Calculated properties

Task: estimate the r²SCAN result for a Zn atom (neighbours O at 1.91, 1.92 and 1.99 Å; nearest metal Zn at 2.74 Å; 2.15 Å from the defect) with the most spin in its sphere at an O vacancy with one H 4.3 Å away (charge 0; as H on metal; the missing O was bonded to 2 In and 2 Zn; the metals nearest to the vacant site are Zn at 1.9 Å, In at 2.1 Å, Zn at 2.2 Å, Zn at 2.6 Å and Zn at 3.2 Å) in amorphous multicomponent oxide with In, Ga and Zn cations in a mole ratio of 1:1:2 (remark: not checked against measurements; a learned potential made the glass; it may ionize in a larger cell; the isotropic part lacks core polarization; this form is never the stable one in HSE06).
Answer: A$_{iso}$(⁶⁷Zn) 183 MHz, ⁶⁷Zn hyperfine principal value (smallest in magnitude) 175 MHz, principal ⁶⁷Zn hyperfine coupling constant of intermediate magnitude 177 MHz and principal value of A(⁶⁷Zn) with the largest magnitude 196 MHz